Calculated properties

With r²SCAN, we obtain for a hexagonal Zr4SiC3(10-10) slab in P63/mmc, No. 194 (terminated by Si (out of Zr2SiC2) over 2 Zr (out of Zr4C2), 2 C (out of Zr2SiC2), Zr2Si (out of Zr2SiC2), Zr2C2 (out of Zr4C2), Zr2C2 (out of Zr2SiC2) and Zr2SiC2) a work function of 3.28 eV. With r²SCAN, we obtain for the (001) surface of Sc2InSe4 in Cmcm (ending in Se over Sc) a work function of 4.76 eV.